| compound | symmetry | system | theory | remark | result | observed |
|---|---|---|---|---|---|---|
| Al3Hf3Ir2Rh | P-62m, No. 189 | (10-10) slab, 6.2 Å film | DFT (LDA) | - | theoretical VBM–CBM gap 0.00 eV | - |
| AsIn4N3 | Pmm2, No. 25 | Si substituting for In (Si_In) (next to 2 N), 1 in 16 | DFT (r2SCAN) | - | lattice constant a 3.709 angstrom; lattice parameter b 7.382 angstrom; unit-cell parameter c 5.209 angstrom; average distance from the dopant site to its 2 nearest neighbors 1.803 angstrom; ΔV/V (per-atom volumes) -1.855 % | - |
| IrLa2 | P-3m1, No. 164 | - | PET-OMAD-S (machine-learned potential) | doubtful: it relaxed to a cell whose proportions differ from the given one's by over 8% | atomic volume 31.5 Å^3/atom | - |
| B1 scandium(III) nitride | - | Cd substituting for Sc (Cd_Sc), 1 in 27 | PET-OMat-S (machine-learned potential) | - | ΔE_sub 6.00 eV | - |
| Cu2Pt3W | P4/mmm, No. 123 | (101) slab, 10.7 Å film | DFT-PBEsol | - | specific surface energy 2.40 J/m^2 | - |
| Ni2SnZr | P6_3/mmc, No. 194 | (10-10) slab, 3.7 Å film | DFT (r2SCAN) | - | specific surface energy 2.25 J/m^2 | - |
| elemental iron | P6/mmm, No. 191 | - | DFT-PBEsol | - | lattice constant a 3.804 angstrom; unit-cell parameter c 2.389 angstrom; ρ 9.292 g/cm³; average distance from each atom to its closest neighbor 2.261 angstrom; shortest interatomic contact 2.196 angstrom | Fe (α, Im-3m): density = 7.87 g/cm³ |
| Ra2Sn | Fm-3m, No. 225 | (111) slab, 19.6 Å film | hybrid DFT (HSE06) | - | EA 1.96 eV | - |
| Cu2MgPdSc4 | R-3m, No. 166 | - | HSE12s | - | N(E) within ~0.2 eV of E_F 0.582 states/eV per atom | - |
| AlBaFO4Sr2 | I4/mcm, No. 140 | Y substituting for Sr (Y_Sr), 1 in 8 | DFT (r2SCAN) | - | ΔE_sub 1.56 eV | - |
| InSe4Sn2 | I-42d, No. 122 | neutral In monovacancy (V_In), 28-atom cell | vdW-DF2 | - | N(E) within ~0.4 eV of E_F 0.378 states/eV per atom | - |
| Au7In6Sn2 | R3, No. 146 | Sb substituting for Sn (Sb_Sn) (10-fold site), 1 in 4 | DFT (r2SCAN) | doubtful | ΔE_sub -0.12 eV | - |
| InS2Se2Ta2 | Imm2, No. 44 | - | TM | - | N(E) within ~0.2 eV of E_F 0.377 states/eV per atom | - |
| AsHfMoSi7W2 | Amm2, No. 38 | close pair | r2SCAN+rVV10 | - | N(E) within ~0.4 eV of E_F 0.249 states/eV per atom | - |
| BaIPb | - | neutral Pb monovacancy (V_Pb) in a sheet, 24-atom cell | DFT-PBEsol | doubtful | vacuum work function 4.82 eV | - |
| ZrNb3Al2C2 | P3m1 | - | mTASK | - | N(E) within ~0.4 eV of E_F 0.315 states/eV per atom | - |
| Ti3W | Cmcm | (001) surface, 8.8 Å film | r2SCAN+SOC | - | vacuum work function 4.32 eV | - |
| CdZn2S3 | Cc | (010) surface, 17.6 Å film | SOGGA | - | theoretical VBM–CBM gap 1.79 eV | - |
| Na2HgSnSe4 | I-4 | (100) surface, 10.1 Å film | DFT (r2SCAN) | - | EA 3.58 eV | - |
| dilithium hexafluorozirconate | P-31m, No. 162 | (10-11) slab, 12.6 Å film | HISS | - | EA 2.54 eV | - |
| BaGe2Ni | R-3m, No. 166 | - | BEEF-vdW | - | N(E) within ~0.2 eV of E_F 0.428 states/eV per atom; ⟨v_F⟩ 5.221 10⁵ m/s | - |
| Bi2CaO4 | C2/m, No. 12 | (001) slab, 18.3 Å film | OFR2 | - | EA 3.48 eV | - |
| Sc3AgAl3Ge2 | P31m | - | DFT (r2SCAN) | - | N(E) within ~0.4 eV of E_F 0.455 states/eV per atom | - |
| Mg4La4Zn3CdIn4 | P-43m | - | DFT (r2SCAN) | - | formation energy -0.42 eV atom⁻¹ | - |